{"formula": "ordered KSn0.5Ge0.5Te2", "sg": "Fmm2", "xc": "DFT-r2SCAN", "volume [Å³/atom]": 43}
{"formula": "Ge2TeSe4S2", "sg": "C2", "case": "-3% [010] uniaxial strain", "xc": "DFT (LDA)", "remark": "without LO-TO splitting", "highest phonon wavenumber at q = 0 (without LO–TO splitting) [cm^-1]": 321}
{"formula": "ordered Mo1.5W0.5N", "sg": "Pmm2", "case": "+1% [001] uniaxial strain", "xc": "DFT (LDA)", "electronic DOS in a window of about ±0.2 eV centered on the Fermi energy [states/eV per atom]": 0.381}
{"formula": "PtNi5", "sg": "P4/mmm", "case": "at the lattice parameters of CoNi5", "xc": "DFT-r2SCAN", "calculated band gap [eV]": 0.0}
{"formula": "Ba2LaLuPd4P4", "sg": "C2/m", "xc": "MACE-MPA-0 (machine-learned potential)", "polycrystalline transverse sound velocity [km/s]": 2.055, "Debye temperature derived from elastic moduli [K]": 244.6}
{"formula": "ordered Rb0.5K0.5Ba0.5Sr0.5Br3", "sg": "R3", "xc": "DFT-r2SCAN", "enthalpy of formation [eV per atom]": -2.4}
{"formula": "La2CoCuC", "sg": "P4/mmm", "xc": "vdW-DF", "electronic DOS in a window of about ±0.2 eV centered on the Fermi energy [states/eV per atom]": 0.561}
{"formula": "Al4NPAs2", "sg": "Pm", "xc": "DFT-HSE06", "CBM effective mass [m_0]": 0.19}